Calculated properties

The reaction Si-H* + SnCl4 → Si-Cl* + SnHCl3 on Si(100)-(2×1) with H-Si-Si-H surface dimers (one H per dimer atom) (1.18 nm² cell) was studied in HSE06-D3(BJ)//r²SCAN+rVV10 (remark: r2SCAN+rVV10 missed its lab check on barriers), where its energy barrier with respect to the adsorbed state equals 1.04 eV and its TS energy relative to separated reactants equals 0.47 eV.
Bis(ethylcyclopentadienyl)ruthenium adsorbed on a full inhibitor layer of (dimethylamino)trimethylsilane (bound by SiMe3(NMe2) + H* → SiC3H9* + C2H7N; 2.5 per nm²), less one molecule per cell, on α-cristobalite SiO2(101) with 4.9 single silanols per nm² (1.63 nm² cell, gas at 10 Pa) was studied in transition-state theory on r²SCAN+rVV10 (remark: not checked against measurements; with estimated vibrations), where its log10 of the equilibrium fractional coverage by the intact molecule at 250 °C, ignoring reactions equals -7.0.
Within r2SCAN, an O atom (bonded to 1 In and 2 Zn; 3.22 Å from the defect) at an O vacancy (charge 0; the missing O was bonded to 2 In and 1 Ga; nearest metals In at 1.7 Å, Ga at 1.7 Å, In at 1.8 Å, Zn at 3.4 Å and In at 3.8 Å) in low-density a-InGaZnO<sub>4</sub> (ρ = 4.75 g/cm³) (remark: such values missed their lab check; a learned potential made the glass) is found to have a C_Q (e²qQ/h) of ¹⁷O of 4.31 MHz and an asymmetry η<sub>Q</sub> of the quadrupole coupling tensor of 0.38.
The reaction N-H* + SiCl4 → N-SiCl3* + HCl (first ligand exchange) on β-Si<sub>3</sub>N<sub>4</sub>(0001) surface with 6.0 NH<sub>2</sub>/nm² and 6.0 NH/nm² (1.50 nm² cell) was studied in RPBE//r²SCAN+rVV10 (remark: not checked against measurements), where its adsorption energy before reaction (negative if bound) equals 0.87 eV, its reaction energy ΔE, separated reactants → separated products equals 0.32 eV, its reaction energy ΔE, separated reactants → adsorbed products (before desorption) equals 1.15 eV and its energy cost of desorbing the gaseous product from the surface equals -0.83 eV.
Within HSE06-D3//r²SCAN+rVV10, atomic O adsorbed on bare monoclinic HfO2(-111) (coverage 0.76 per nm²) (remark: not checked against measurements) is found to have a binding energy to the surface (negative if bound) of -2.49 eV and an adsorption energy relative to ½ O<sub>2</sub> of 0.23 eV.
Within r2SCAN, heavily lutetium-doped In<sub>2</sub>O<sub>3</sub> (Ia-3) with 6.25% indium-site substitution (1.9×10²¹ cm⁻³) (periodic array of neutral dopants, site beside 6 O, at the undoped r2SCAN lattice, site symmetry 2) (remark: not checked against measurements; another form is close in energy, and other methods may prefer it) is found to have a Δa/a per unit doping concentration of 0.43 Å^3 and a computed strain-induced band-gap shift (dopant lattice strain only) of -0.014 eV.
Within CCSD(T) with measured sublimation enthalpies, the reaction Ru(EtCp)(dmpd)(g) + 19 O2(g) → Ru(s) + 14 CO2(g) + 10 H2O(g) (dmpd: 2,4-dimethylpentadienyl) is found to have a ΔH_298K for the reaction of -84.07 eV.
an adlayer of N(CH<sub>3</sub>)<sub>2</sub> on the Si termination of Mo<sub>3</sub>Si(110) (1.35 nm² cell) was studied in rev-vdW-DF2 (remark: not checked against measurements), where its adsorbate formation energy, averaged over all adsorbates at 0.7/nm², with respect to CH<sub>4</sub>(g), NH<sub>3</sub>(g) and H<sub>2</sub>(g) equals 0.97 eV, its adsorbate formation energy, averaged over all adsorbates at 1.5/nm², with respect to CH<sub>4</sub>(g), NH<sub>3</sub>(g) and H<sub>2</sub>(g) equals 0.97 eV, its adsorbate formation energy, averaged over all adsorbates at 2.2/nm², with respect to CH<sub>4</sub>(g), NH<sub>3</sub>(g) and H<sub>2</sub>(g) equals 0.98 eV, its adsorbate formation energy, averaged over all adsorbates at 3.0/nm², with respect to CH<sub>4</sub>(g), NH<sub>3</sub>(g) and H<sub>2</sub>(g) equals 0.97 eV, its adsorbate formation energy, averaged over all adsorbates at 3.7/nm², with respect to CH<sub>4</sub>(g), NH<sub>3</sub>(g) and H<sub>2</sub>(g) equals 1.11 eV and its adsorbate formation energy, averaged over all adsorbates at 4.4/nm², with respect to CH<sub>4</sub>(g), NH<sub>3</sub>(g) and H<sub>2</sub>(g) equals 1.21 eV.